Compound & Symmetry & Functional & Result \\
\hline
Ba$_2$LaGaTe$_5$ & P$\bar{1}$ & r2SCAN+rVV10 & shortest Ga–Te distance 2.57 angstrom; shortest La–Te distance 3.16 angstrom; shortest Ba–Te distance 3.48 angstrom \\
Y$_2$InP & R$\bar{3}$m & r2SCAN+rVV10 & ⟨ε$_2$^inter⟩ (800–2500 nm) 13 \\
HI3O8 & P21/c & r2SCAN with spin–orbit coupling & valence-band spin-splitting energy 0.00 meV; k-linear spin-splitting coefficient of the valence band 0.00 eV Å; SOC-induced conduction-band spin splitting 0.00 meV; spin-splitting strength α in the conduction band 0.00 eV Å \\
ScMnNa2Te4 & P2/m & r2SCAN+rVV10 & magnetic moment per atom 0.5 μB per atom \\
YbCuGa$_3$ & C2/m & DFT (r2SCAN) & Fermi-level DOS projected onto Yb 5d orbitals (per eV per Yb atom) 0.37; Fermi-level DOS projected onto Yb 4f orbitals (per eV per Yb atom) 1.04; Fermi-level DOS projected onto Cu 3d orbitals (per eV per Cu atom) 0.087; Fermi-level DOS projected onto Ga 4s orbitals (per eV per Ga atom) 0.044; Fermi-level DOS projected onto Ga 4p orbitals (per eV per Ga atom) 0.24 \\
BaCo$_2$P$_4$ & I4/mmm & DFT (r2SCAN) & shear modulus μ 67.1 GPa; Young's modulus 167 GPa; Poisson's ratio (μ) 0.25; crystallographic density D$_x$ 5.22 g cm⁻³; bulk modulus 110 GPa; elastic anisotropy index Aᵁ 0.14 \\
Y$_5$PtTe$_4$ & I4/mmm & r2SCAN+rVV10 & L* 54; a* 1; b* (CIELAB color) -12; chroma in the CIE L*a*b* colour space 12 \\
Y3Cu4Al2 & C2/m & DFT (r2SCAN) & V/N 19 Å³ per atom \\
Tl$_2$PrPmS$_4$ & P2/m & r2SCAN+rVV10 & shortest Pm–S distance 2.83 angstrom; shortest Pr–S distance 2.86 angstrom; shortest Tl–S distance 3.22 angstrom \\
Ca$_3$NiAg & P2$_1$/m & DFT (r2SCAN) & calculated E$_g$ 0.0 eV \\
Na3Co(AsO4)(CO3) & P21 & r2SCAN+U & effective electron mass at 8° to the a* axis 37 m_0 \\
LaBS$_3$ & P2$_1$/m & DFT (r2SCAN) & K$_0$ 45 GPa \\